First-principles data

According to ωB97X-D3(BJ), gaseous SiHCl3⁺ (doublet, cation of: trichlorosilane (TCS)) has a lowest Hirshfeld atomic spin density among the Cl atoms of 0.00 and a maximum Hirshfeld atomic spin population for Cl of 0.50.